Calculations on GaInSc₆N₈ (R3m) with DFT (r2SCAN) yield an energy of formation of -1.6 eV per atom.
Calculations on ZrGeO₄ (Pmn2₁) with DFT (r2SCAN) yield an energy of formation of -2.7 eV per atom.
With hybrid DFT (HSE06), we obtain for Sn₃Au₄ (I4/mmm) an energy of formation of 0.0 eV per atom.
Calculations on InGa3P3As (P3m1) with PET-OMat-S (machine-learned potential) yield an energy of formation of -0.3 eV per atom.
Calculations on PdCoP (P4/nmm) with optB86b-vdW (remark: doubtful: it includes the strain energy of another functional's geometry) yield an energy of formation of -0.6 eV per atom.
Calculations on RhCu8 (I4/mmm) with DFT (r2SCAN) yield an energy of formation of 0.0 eV per atom.
With DFT (r2SCAN), we obtain for Rb2Na2MgZn3As4 (Fmm2) an energy of formation of -0.6 eV per atom.
Calculations on InAg (P63/mmc) with hybrid DFT (HSE06) yield an energy of formation of 0.0 eV per atom.